Calculated properties

Crystal & Symmetry & Method & net magnetisation with non-collinear spins allowed [μB per formula unit] \\
\hline
Mn3 P2 S7 & P3m1, #156 & r2SCAN+rVV10, by a search for non-collinear orders & 0.00 \\
O4 Ti1 V2 & Pnma, #62 & r2SCAN+U, by a search for non-collinear orders & 0.00 \\
Al3 Fe1 Pd2 & P-3m1, #164 & r2SCAN, by a search for non-collinear orders & 0.00 \\
F12 Mn7 S1 & P1, #1 & r2SCAN+U+rVV10, by a search for non-collinear orders & 5.00 \\
In1 Ir2 O6 & P2_1/m, #11 & r2SCAN, by a search for non-collinear orders & 0.00 \\
MnFe2O4 & P3m1 & r2SCAN+U+rVV10, by a search for non-collinear orders & 0.00 \\
Al1 Mn1 Ni1 & I4mm, #107 & r2SCAN, by a search for non-collinear orders & 0.00 \\
Fe3Rh7O15 & P63/mcm & r2SCAN+U, by a search for non-collinear orders & 0.00 \\
Cu1 Mn3 Na1 Se4 & P-43m, #215 & r2SCAN, by a search for non-collinear orders & 0.00 \\
Fe2 In3 Mn1 O9 & Cmcm, #63 & r2SCAN+U, by a search for non-collinear orders & 1.73 \\
Cu3FeRh4O9 & P-6m2 & r2SCAN+U+rVV10, by a search for non-collinear orders & 0.00 \\
Fe10 Ni7 O24 & C2/m, #12 & r2SCAN, by a search for non-collinear orders & 0.00 \\
Li8 Mn3 O15 Si4 & Cm, #8 & r2SCAN+U, by a search for non-collinear orders & 0.00 \\
Ba5 O23 Re1 Ti8 & P1, #1 & r2SCAN+U, by a search for non-collinear orders & 0.00 \\
Mo1 O6 Zr2 & P-1, #2 & r2SCAN+U, by a search for non-collinear orders & 2.00 \\
O16 Ti3 V10 & Pm-3n, #223 & r2SCAN+U, by a search for non-collinear orders & 0.00 \\
FeV2O4 & Fd-3m & r2SCAN+U+rVV10, by a search for non-collinear orders & 1.82 \\
Na2Mn3O4 & P-3m1 & r2SCAN+U, by a search for non-collinear orders & 0.00 \\
NaBaFe3O6 & Ia-3 & r2SCAN+U, by a search for non-collinear orders & 0.00 \\
Ge4 Li8 Mn3 O15 & Cm, #8 & r2SCAN+U, by a search for non-collinear orders & 0.00 \\
MnO & P63/mmc & r2SCAN+U, by a search for non-collinear orders & 0.00 \\
copper metasilicate (CuSiO3) & Pmma, #51 & r2SCAN+U+rVV10, by a search for non-collinear orders & 0.00 \\
Ag1 C2 F12 Fe2 O4 Sn1 & C2/m, #12 & r2SCAN+rVV10, by a search for non-collinear orders & 0.00 \\
iron oxyhydroxide (FeO(OH)) & Cm, #8 & r2SCAN+U+rVV10, by a search for non-collinear orders & 0.00 \\